DFT results

Calculations on Sn:ZrO2, tetragonal P42/nmc, 6.25% cation-site substitution with 3.12% O-site vacancies that are not charge-compensated (zero pressure, one Zr30Sn2O62 SQS) with r2SCAN+rVV10 (remark: this method missed its lab check) yield a total energy relative to the ferroelectric orthorhombic phase (Pca21) of 5.4 meV per formula unit. With RPBE ΔSCF on r2SCAN+rVV10 geometries, we obtain for a surface Mo atom (bonded to O and 10 Mo, and to 2 C of the adsorbate; 1.1 Å below the adsorbate-free surface's top heavy atom; one of 2 alike) beside intact adsorbed 3-hexyne on half-monolayer (2×1) phase of O in triply coordinated sites on Mo(110) (0.89 nm⁻² coverage) (remark: its lab check passed, but had no case like this; a bond of the surface opens) a Mo 3d5/2 core-electron binding energy (CEBE) from EF on a scale anchored to one measured line of 228.15 eV and a ΔBE(Mo 3d5/2) vs. the substrate peak of 0.26 eV.